Calculated properties

1. amorphous InGaZnO₄, Ga atom (with a share of the trapped electrons; neighbours O at 1.94, 1.94, 1.96 and 2.03 Å; nearest metal Ga at 2.49 Å; 2.66 Å from the defect) at an O vacancy holding one H (charge -1; as H on metal; the missing O was bonded to 2 Ga and 1 Zn; nearest metals Ga at 1.9 Å, Zn at 2.1 Å, Ga at 2.7 Å, Ga at 3.1 Å and Zn at 3.4 Å): r2SCAN ΔSCF (remark: not checked against measurements; a learned potential made the glass; it may ionize in a larger cell; metals trap two of the electrons, and in HSE06 such forms are almost never as stable as charge +1; without the cell's charged background, about 0.2 eV higher per unit of positive charge) EB(Ga 2p) − ⟨EB(Ga 2p, defect-free film)⟩ -0.76 eV
2. amorphous Ga₂O₃, metal atom (of those within 4 Å) whose 1s level changes most at an O vacancy (charge +2): r2SCAN ΔSCF (remark: not checked against measurements; a learned potential made the glass; without the cell's charged background, about 0.2 eV higher per unit of positive charge; some sites aren't minima in HSE06; some sites include a lasting rearrangement of the glass) mean Ga 2p core-level binding-energy shift over 16 Ga sites (relative to the Ga mean in the defect-free film) 0.45 eV, lower end of the range of Ga 2p binding-energy shifts ΔEb at 16 Ga sites (zero at the Ga mean of the film without defects) -0.83 eV, Ga 2p binding energy minus its mean over Ga atoms in the defect-free film, highest of 16 sites where the atom in question is Ga 1.15 eV, Ga 2p XPS binding-energy shift from the element's average in the defect-free film (mean over the 12 sites 4-fold coordinated by O) 0.58 eV, Ga 2p XPS binding-energy shift from the element's average in the defect-free film (mean over the 3 sites 5-fold coordinated by O) 0.33 eV